First-principles data

Compound  Symmetry  Functional  Volume [Å3/atom]
orthorhombic Cd5SSe2Te2  Imm2  PET-OMAD-S+D3(BJ) (machine-learned potential)  28.7